First-principles data

An O atom (neighbours Ga at 1.87 Å (which has 4 O), Zn at 1.90 Å (4 O), Zn at 1.96 Å (4 O), Zn at 1.98 Å (4 O)) in amorphous In-Ga-Zn oxide (In:Ga:Zn = 1:3:2) (defect-free, quenched sample 1) was studied in HSE06 ΔSCF on r²SCAN geometries (remark: not checked against measurements; a learned potential made the glass), where its ΔBE(O 1s) relative to the O mean in the defect-free film equals 0.03 eV.

An O atom (in a molecule with no bond to the surface; bonded to C; accepting 2 H bonds from O) of intact adsorbed HCOOH on α-cristobalite SiO2(101) with 4.9 single silanols per nm² (coverage 0.61 per nm²) was studied in HSE06 ΔSCF on r²SCAN+rVV10 geometries (remark: not checked against measurements), where its O 1s core-level shift with respect to C-bound O in gaseous HCOOH equals -0.17 eV.